First-principles data

[r²SCAN] BaSrZnWO6 (space group F-43m, No. 216), neutral Zn antisite on the Sr site, supercell of 40 atoms (remark: doubtful: the cell's symmetry or starting geometry may have kept it from a lower structure): average outward displacement of the defect's nearest neighbors = -0.020 Å, largest displacement of a host atom = 0.028 Å
[r²SCAN] La2Ir3AgGa4 (space group P-4m2, No. 115), neutral Ga vacancy (site 3 of 3), supercell of 30 atoms: average outward displacement of the defect's nearest neighbors = -0.300 Å, largest displacement of a host atom = 1.981 Å
[r²SCAN] Zr2Ni3Sn2 (space group R3m), neutral Sn vacancy (7-fold site), 28-atom cell: average outward displacement of the defect's nearest neighbors = -0.515 Å, largest displacement of a host atom = 1.244 Å
[GGA-PBEsol] RuCo3Si4 (space group P4/mmm, No. 123), neutral Ru antisite on the Co site (site 2 of 2), supercell of 32 atoms: average outward displacement of the defect's nearest neighbors = 0.068 Å, largest displacement of a host atom = 0.103 Å
[r²SCAN] La8Ge3Se5 (space group R-3m, No. 166), neutral Se vacancy (site 2 of 3), supercell of 32 atoms: average outward displacement of the defect's nearest neighbors = -0.007 Å, largest displacement of a host atom = 0.029 Å
[r²SCAN] LaPtPdAl2 (space group P4/nmm, No. 129), neutral Al vacancy (5-fold site), supercell of 30 atoms: average outward displacement of the defect's nearest neighbors = -0.077 Å, largest displacement of a host atom = 0.224 Å
[r²SCAN] W5AlN6 (space group P3m1), neutral W-on-Al antisite, 48-atom cell: average outward displacement of the defect's nearest neighbors = 0.063 Å, largest displacement of a host atom = 0.210 Å
[r²SCAN] BaHf4S8 (space group R-3m, No. 166), neutral S vacancy (site 1 of 2), supercell of 26 atoms: average outward displacement of the defect's nearest neighbors = -0.012 Å, largest displacement of a host atom = 0.034 Å
[r²SCAN] ordered W0.5Mo0.5Rh (space group Pmm2, No. 25), neutral W antisite on the Rh site (site 2 of 2), supercell of 32 atoms: average outward displacement of the defect's nearest neighbors = 0.024 Å, largest displacement of a host atom = 0.059 Å
[r²SCAN] NiAu5Cu6 (space group Cmmm, No. 65), neutral Au vacancy (site 1 of 3), supercell of 36 atoms: average outward displacement of the defect's nearest neighbors = -0.073 Å, largest displacement of a host atom = 0.103 Å
[r²SCAN] VMoC (space group P3m1, No. 156), neutral Mo vacancy, supercell of 27 atoms: average outward displacement of the defect's nearest neighbors = 0.030 Å, largest displacement of a host atom = 0.072 Å
[r²SCAN] Ga3AlP3As (space group Pm, No. 6), neutral P vacancy (next to 4 Ga), supercell of 32 atoms: average outward displacement of the defect's nearest neighbors = -0.150 Å, largest displacement of a host atom = 0.724 Å
[r²SCAN] CaIn2Bi (space group P4/mmm, No. 123), neutral In vacancy, supercell of 32 atoms: average outward displacement of the defect's nearest neighbors = -0.035 Å, largest displacement of a host atom = 0.130 Å
[r²SCAN] Hf3Co2Ni2Si5 (space group Pmm2, No. 25), neutral Hf vacancy (site 2 of 2), supercell of 24 atoms: average outward displacement of the defect's nearest neighbors = -0.240 Å, largest displacement of a host atom = 0.963 Å
[r²SCAN] Cd4ZnSTe4 (space group Cm, No. 8), neutral Te vacancy (site 2 of 4), supercell of 30 atoms: average outward displacement of the defect's nearest neighbors = -0.399 Å, largest displacement of a host atom = 0.843 Å
[HSE] MgCd2SeTe2 (space group Cm, No. 8), neutral Mg antisite on the Cd site (site 3 of 4), supercell of 36 atoms: average outward displacement of the defect's nearest neighbors = -0.056 Å, largest displacement of a host atom = 0.062 Å
[r²SCAN] VRu2Zn (space group P4/mmm, No. 123), neutral Zn vacancy, supercell of 32 atoms: average outward displacement of the defect's nearest neighbors = -0.036 Å, largest displacement of a host atom = 0.036 Å
[r²SCAN] Zr3FeAl3Si2 (space group P31m, No. 157), neutral Fe antisite on the Zr site, supercell of 27 atoms (remark: doubtful): average outward displacement of the defect's nearest neighbors = -0.022 Å, largest displacement of a host atom = 0.094 Å
[r²SCAN] ordered Mo0.5W0.5O3 (space group P4mm, No. 99), neutral W vacancy, supercell of 32 atoms (remark: doubtful: the cell's symmetry or starting geometry may have kept it from a lower structure): average outward displacement of the defect's nearest neighbors = -0.398 Å, largest displacement of a host atom = 1.677 Å
[r²SCAN] HfZr2O (space group Pnna, No. 52), neutral O vacancy, supercell of 32 atoms: average outward displacement of the defect's nearest neighbors = 0.011 Å, largest displacement of a host atom = 0.042 Å
[r²SCAN] Y8GeAs4S3 (space group R-3m, No. 166), neutral As vacancy (site 1 of 2), supercell of 32 atoms: average outward displacement of the defect's nearest neighbors = 0.029 Å, largest displacement of a host atom = 0.031 Å
[r²SCAN] Y2CoNi3Ga4 (space group P-4m2, No. 115), neutral Ni vacancy (4-fold site), supercell of 30 atoms: average outward displacement of the defect's nearest neighbors = -0.263 Å, largest displacement of a host atom = 0.332 Å
[r²SCAN] Ca2Pd4AgSb3 (space group P-4m2), neutral Ag-on-Pd antisite (site 3 of 3), 30-atom cell: average outward displacement of the defect's nearest neighbors = 0.026 Å, largest displacement of a host atom = 0.241 Å
[GGA-PBEsol] Mg3RhPt2In3 (space group P31m, No. 157), neutral Mg antisite on the In site, supercell of 54 atoms: average outward displacement of the defect's nearest neighbors = -0.008 Å, largest displacement of a host atom = 0.088 Å